{"compound": "A15 Nb3Sb", "system": "ε_biax = +1% in the (111) plane", "method": "GGA-PBEsol", "electronic density of states near the Fermi level (within about 0.2 eV) [states/eV per atom]": 0.595, "E(ε) − E(0) [meV atom⁻¹]": 3.210, "half-trace of the in-plane stress tensor (compression negative) [GPa]": 2.829}
{"compound": "Mg2ZnO3", "space_group": "P-3m1, trigonal", "system": "ε_biax = +1% in the (0001) plane", "method": "LDA", "a [Å]": 2.992, "unit cell dimension c [Å]": 7.182, "crystal density [g/cc]": 4.830, "average nearest-neighbour interatomic distance [Å]": 2.093, "shortest O nearest-neighbour distance [Å]": 2.084, "d_max from O to its first coordination shell [Å]": 2.121}